Sb2Te2Se, 2D sheet
functional: DFT-PBEsol
conduction band minimum below the vacuum level: 4.2 eV

Al3BN4 (P-43m)
functional: rev-vdW-DF2
formation energy from the elements: -1.3 eV/atom

GaAlN2 (Pmn21), (100) surface, 4.8 Å film
functional: HSE06@PBE
conduction band minimum below the vacuum level: 3.6 eV

TiTaSi4 (Amm2), (010) surface, 3.5 Å film
functional: r²SCAN+SOC
workfunction: 4.7 eV

Nb4CNS2 (P-3m1)
functional: MACE-MPA-0 (machine-learned potential)
VRH shear modulus G: 82.71 GPa
Young's modulus (Voigt–Reuss–Hill average): 212.9 GPa
C11: 252.2 GPa
C12: 97.43 GPa
C13: 132.9 GPa
C33: 280.3 GPa

lithium nitride hydride(001) surface (I41/a), 4.9 Å film
functional: SevenNet-0 (machine-learned potential)
surface energy per unit area: 0.6 J m-2

HfZrSi2O8 (I-4m2), Bi substituting for Si (site 1 of 2), 1 in 6
functional: DFT-PBE
calculated largest gap near EF: 2.663 eV
calculated HOMO-LUMO gap: 0.560 eV

Ruddlesden–Popper TiLaLiO4(100) surface, 9.4 Å film
functional: DFT (LDA)
conduction band minimum below the vacuum level: 3.2 eV